Calculated properties

## In<sub>0.25</sub>Ga<sub>0.75</sub>As/In<sub>0.75</sub>Al<sub>0.25</sub>As<sub>0.125</sub>P<sub>0.875</sub> interface, coherently strained to (001)-oriented InP
HSE06+SOC results
CBM of In<sub>0.75</sub>Al<sub>0.25</sub>As<sub>0.125</sub>P<sub>0.875</sub> relative to In<sub>0.25</sub>Ga<sub>0.75</sub>As: 0.510 eV
VBM of In<sub>0.25</sub>Ga<sub>0.75</sub>As relative to In<sub>0.75</sub>Al<sub>0.25</sub>As<sub>0.125</sub>P<sub>0.875</sub>: 0.537 eV
calculated E<sub>g</sub>(In<sub>0.25</sub>Ga<sub>0.75</sub>As): 0.609 eV
calculated E<sub>g</sub>(In<sub>0.75</sub>Al<sub>0.25</sub>As<sub>0.125</sub>P<sub>0.875</sub>): 1.66 eV

## GaAs/MgS<sub>0.6875</sub>Se<sub>0.3125</sub> interface, coherently strained to (110)-oriented GaAs
HSE06+SOC results
remark: this method failed a lab check: barrier for electrons
CBM of MgS<sub>0.6875</sub>Se<sub>0.3125</sub> relative to GaAs: 0.444 eV

## In<sub>0.125</sub>Al<sub>0.0625</sub>Ga<sub>0.8125</sub>As/Al<sub>0.75</sub>Ga<sub>0.25</sub>As<sub>0.75</sub>Sb<sub>0.25</sub> interface, coherently strained to (001)-oriented GaAs
HSE06+SOC results
CBM of Al<sub>0.75</sub>Ga<sub>0.25</sub>As<sub>0.75</sub>Sb<sub>0.25</sub> relative to In<sub>0.125</sub>Al<sub>0.0625</sub>Ga<sub>0.8125</sub>As: 0.260 eV
VBM of In<sub>0.125</sub>Al<sub>0.0625</sub>Ga<sub>0.8125</sub>As relative to Al<sub>0.75</sub>Ga<sub>0.25</sub>As<sub>0.75</sub>Sb<sub>0.25</sub>: -0.0127 eV
calculated E<sub>g</sub>(In<sub>0.125</sub>Al<sub>0.0625</sub>Ga<sub>0.8125</sub>As): 1.19 eV
calculated E<sub>g</sub>(Al<sub>0.75</sub>Ga<sub>0.25</sub>As<sub>0.75</sub>Sb<sub>0.25</sub>): 1.44 eV

## PbHfO<sub>3</sub>/CaHfO<sub>3</sub> interface, coherently strained to (001)-oriented KTaO<sub>3</sub>
a dielectric-dependent hybrid+SOC results
remark: this method failed a lab check: barrier for electrons
CBM of CaHfO<sub>3</sub> relative to PbHfO<sub>3</sub>: 2.56 eV

## Al0.5625Ga0.4375P/Al0.9375Ga0.0625As0.3125P0.6875 on GaP(001)
HSE06+SOC results
CBM of Al<sub>0.9375</sub>Ga<sub>0.0625</sub>As<sub>0.3125</sub>P<sub>0.6875</sub> relative to Al<sub>0.5625</sub>Ga<sub>0.4375</sub>P: -0.213 eV
VBM of Al<sub>0.5625</sub>Ga<sub>0.4375</sub>P relative to Al<sub>0.9375</sub>Ga<sub>0.0625</sub>As<sub>0.3125</sub>P<sub>0.6875</sub>: -0.0496 eV
calculated E<sub>g</sub>(Al<sub>0.5625</sub>Ga<sub>0.4375</sub>P): 2.21 eV
calculated E<sub>g</sub>(Al<sub>0.9375</sub>Ga<sub>0.0625</sub>As<sub>0.3125</sub>P<sub>0.6875</sub>): 1.95 eV

## InAs<sub>0.5</sub>P<sub>0.5</sub>/InP interface, coherently strained to (110)-oriented InP
HSE06+SOC results
CBM of InP relative to InAs<sub>0.5</sub>P<sub>0.5</sub>: 0.181 eV
VBM of InAs<sub>0.5</sub>P<sub>0.5</sub> relative to InP: 0.343 eV
calculated E<sub>g</sub>(InAs<sub>0.5</sub>P<sub>0.5</sub>): 0.860 eV
calculated E<sub>g</sub>(InP): 1.38 eV

## In<sub>0.5625</sub>Al<sub>0.4375</sub>As<sub>0.5</sub>P<sub>0.5</sub>/AlAs<sub>0.6875</sub>P<sub>0.3125</sub> interface, coherently strained to (001)-oriented GaAs
HSE06+SOC results
CBM of AlAs<sub>0.6875</sub>P<sub>0.3125</sub> relative to In<sub>0.5625</sub>Al<sub>0.4375</sub>As<sub>0.5</sub>P<sub>0.5</sub>: -0.253 eV
VBM of In<sub>0.5625</sub>Al<sub>0.4375</sub>As<sub>0.5</sub>P<sub>0.5</sub> relative to AlAs<sub>0.6875</sub>P<sub>0.3125</sub>: 0.310 eV
calculated E<sub>g</sub>(In<sub>0.5625</sub>Al<sub>0.4375</sub>As<sub>0.5</sub>P<sub>0.5</sub>): 1.87 eV
calculated E<sub>g</sub>(AlAs<sub>0.6875</sub>P<sub>0.3125</sub>): 1.93 eV

## GaAs/Al<sub>0.125</sub>Ga<sub>0.875</sub>As<sub>0.4375</sub>P<sub>0.5625</sub> interface, coherently strained to (001)-oriented GaAs
HSE06+SOC results
CBM of Al<sub>0.125</sub>Ga<sub>0.875</sub>As<sub>0.4375</sub>P<sub>0.5625</sub> relative to GaAs: 0.214 eV
VBM of GaAs relative to Al<sub>0.125</sub>Ga<sub>0.875</sub>As<sub>0.4375</sub>P<sub>0.5625</sub>: 0.231 eV
calculated E<sub>g</sub>(GaAs): 1.30 eV
calculated E<sub>g</sub>(Al<sub>0.125</sub>Ga<sub>0.875</sub>As<sub>0.4375</sub>P<sub>0.5625</sub>): 1.75 eV

## In<sub>0.125</sub>Ga<sub>0.875</sub>As/AlAs<sub>0.875</sub>Sb<sub>0.125</sub> interface, coherently strained to (001)-oriented AlAs<sub>0.875</sub>Sb<sub>0.125</sub>
HSE06+SOC results
CBM of AlAs<sub>0.875</sub>Sb<sub>0.125</sub> relative to In<sub>0.125</sub>Ga<sub>0.875</sub>As: 0.376 eV
VBM of In<sub>0.125</sub>Ga<sub>0.875</sub>As relative to AlAs<sub>0.875</sub>Sb<sub>0.125</sub>: 0.368 eV
calculated E<sub>g</sub>(In<sub>0.125</sub>Ga<sub>0.875</sub>As): 1.00 eV
calculated E<sub>g</sub>(AlAs<sub>0.875</sub>Sb<sub>0.125</sub>): 1.74 eV

## Al<sub>0.875</sub>Ga<sub>0.125</sub>As<sub>0.1875</sub>P<sub>0.6875</sub>Sb<sub>0.125</sub>/Al<sub>0.5</sub>Ga<sub>0.5</sub>As<sub>0.0625</sub>P<sub>0.9375</sub> interface, coherently strained to (001)-oriented AlAs<sub>0.4375</sub>P<sub>0.5625</sub>
HSE06+SOC results
CBM of Al<sub>0.5</sub>Ga<sub>0.5</sub>As<sub>0.0625</sub>P<sub>0.9375</sub> relative to Al<sub>0.875</sub>Ga<sub>0.125</sub>As<sub>0.1875</sub>P<sub>0.6875</sub>Sb<sub>0.125</sub>: 0.0765 eV
VBM of Al<sub>0.875</sub>Ga<sub>0.125</sub>As<sub>0.1875</sub>P<sub>0.6875</sub>Sb<sub>0.125</sub> relative to Al<sub>0.5</sub>Ga<sub>0.5</sub>As<sub>0.0625</sub>P<sub>0.9375</sub>: 0.229 eV
calculated E<sub>g</sub>(Al<sub>0.875</sub>Ga<sub>0.125</sub>As<sub>0.1875</sub>P<sub>0.6875</sub>Sb<sub>0.125</sub>): 1.70 eV
calculated E<sub>g</sub>(Al<sub>0.5</sub>Ga<sub>0.5</sub>As<sub>0.0625</sub>P<sub>0.9375</sub>): 2.01 eV

## AlAs0.375P0.625/AlAs0.5P0.5 on AlAs0.375P0.625(110)
HSE06+SOC results
CBM of AlAs<sub>0.5</sub>P<sub>0.5</sub> relative to AlAs<sub>0.375</sub>P<sub>0.625</sub>: 0.0166 eV
VBM of AlAs<sub>0.375</sub>P<sub>0.625</sub> relative to AlAs<sub>0.5</sub>P<sub>0.5</sub>: -0.0789 eV
calculated E<sub>g</sub>(AlAs<sub>0.375</sub>P<sub>0.625</sub>): 2.08 eV
calculated E<sub>g</sub>(AlAs<sub>0.5</sub>P<sub>0.5</sub>): 2.02 eV

## Al<sub>0.6875</sub>Ga<sub>0.3125</sub>As/In<sub>0.4375</sub>Al<sub>0.5625</sub>As interface, coherently strained to (110)-oriented In<sub>0.4375</sub>Al<sub>0.5625</sub>As
HSE06+SOC results
CBM of In<sub>0.4375</sub>Al<sub>0.5625</sub>As relative to Al<sub>0.6875</sub>Ga<sub>0.3125</sub>As: -0.0437 eV
VBM of Al<sub>0.6875</sub>Ga<sub>0.3125</sub>As relative to In<sub>0.4375</sub>Al<sub>0.5625</sub>As: 0.0612 eV
calculated E<sub>g</sub>(Al<sub>0.6875</sub>Ga<sub>0.3125</sub>As): 1.57 eV
calculated E<sub>g</sub>(In<sub>0.4375</sub>Al<sub>0.5625</sub>As): 1.58 eV